We ran r²SCAN on Au on C's site in ZrC (Fm-3m) (rich limits set by the pure elements or spontaneous vacancies, ignoring other compounds) (remark: not checked against measurements) and found that its solution energy (Zr-rich, Au from bulk Au) is 2.55 eV and its solution energy (C-rich, Au from bulk Au) is 3.69 eV.
When polar orthorhombic (Pca21) Hf0.5Zr0.5O2 with Cr on 12.5% of the cation sites and compensating vacancies on 3.12% of the O sites (stress-free, one quasi-random Hf14Zr14Cr4O62 cell, uniform polarization reversal with the polar and spacer layers swapping roles) is calculated with r2SCAN+rVV10 (remark: this method missed its lab check; real films switch at far lower fields), the intrinsic coercive field from the path's steepest slope (forward) is 8.4 MV/cm and the intrinsic coercive field from the path's steepest slope (backward) is 5.3 MV/cm.
When a substitutional Cr dopant (Cr_Ge) in Ge (germanium) (at the measured lattice, charge -1, spin 3/2, about C3v symmetry, nucleus: Ge with 4 Ge at 2.43 to 2.45 Å, 6.12 Å from the atom with the most spin, mean of 3 alike) is calculated with r2SCAN on HSE06 geometries (remark: may be spin-contaminated; sensitive to the k-mesh; the isotropic part lacks core polarization), the isotropic ⁷³Ge hyperfine coupling a is -3.47 MHz and the axial ⁷³Ge hyperfine coupling b (A∥ = a + 2b) is -0.06 MHz.
When the wet-etch step in which HF in water breaks the Si-O bond of the SiO2 cluster model Si(OH)2F-OSi(OH)3 (6 extra explicit H2O, [etchant] = 1 M, associative pathway) is calculated with r2SCAN-D4/SMD//B3LYP-D4 (remark: this method missed its lab check), the Gibbs energy barrier at 25 °C (largest rise from the reactants or any minimum reached first) is 29.2 kJ/mol and the log10 of the Eyring rate per bond in s⁻¹ (25 °C, 1 mol/L of etchant) is 7.7.